{"formula": "Se2Sr3Te", "sg": "Immm", "case": "holes", "xc": "HSE06 with spin–orbit coupling", "thermopower at 600 K for a doping level of 1e+18 cm⁻³ [μV K⁻¹]": 537, "thermopower at 600 K for a doping level of 1e+19 cm⁻³ [μV K⁻¹]": 343, "thermopower at 600 K for a doping level of 1e+20 cm⁻³ [μV K⁻¹]": 176, "thermopower at 600 K for a doping level of 1e+21 cm⁻³ [μV K⁻¹]": 68}
{"formula": "B2 strontium oxide", "case": "holes", "xc": "r2SCAN with spin–orbit coupling", "thermopower at 900 K for a doping level of 1e+18 cm⁻³ [μV K⁻¹]": 855, "thermopower at 900 K for a doping level of 1e+19 cm⁻³ [μV K⁻¹]": 657, "thermopower at 900 K for a doping level of 1e+20 cm⁻³ [μV K⁻¹]": 460, "thermopower at 900 K for a doping level of 1e+21 cm⁻³ [μV K⁻¹]": 270}